Crystal & Case & Method & Remark & Mo-Mo bond length (min) [Å] & Longest Mo-Mo bond distance [Å] & Smallest r(Mo–C) to the adsorbed species [Å] & Maximum Mo–C bond distance to the adsorbate [Å] & Substrate–adsorbate bond distance d(Mo–Ru) [Å] \\
\hline
bare Mo(110) & surface Mo atom (bonded to 10 Mo, and to 2 C and Ru of the adsorbate; 0.1 Å above the adsorbate-free surface's top heavy atom; one of 2 alike) beside intact adsorbed RuCp2, coverage 0.89 per nm² & r2SCAN+rVV10 & partly dissociated, with a bond stretched by over 18% & 2.72 & 3.18 & 2.39 & 2.42 & 2.81 \\